First-principles data

Crystal; Method; Pt-F separation at the saddle point for the dissociating bond [Å]; Imaginary frequency of the transition state (magnitude, rigid slab) [cm-1]; q_Bader(ads) at the TS [e]; Zero-point energy correction to the forward activation energy [eV]
PtF₂(ads) → PtF(ads) + F(ads) on the Pt(111) surface; rev-vdW-DF2; 2.04; 31; -0.35; -0.03